Simulation summary

1. TiN (No. 225), Al atom occupying a Ti lattice site (Al_Ti): RPBE on r²SCAN geometries (remark: not checked against measurements) heat of solution of aluminum (references: bulk Al and bulk Ti) 1.58 eV